Simulation summary

According to LDA, the (010) face of Cs₂TlSb [P2₁/m, No. 11] (7.1 Å thick film) has a calculated lowest direct bandgap of 0.329 eV.